Computed values

| crystal | symmetry | theory | result |
|---|---|---|---|
| Pd$_{11}$In$_5$ | P2/m, No. 10 | DFT (r2SCAN) | resistivity–mean free path product along the worst axis 25.0 ×10⁻¹⁶ Ω m² |
| Li3U2PuS6 | C2/m | DFT (r2SCAN) | resistivity–mean free path product along the worst axis 254 ×10⁻¹⁶ Ω m²; spin polarisation of the current 100 % |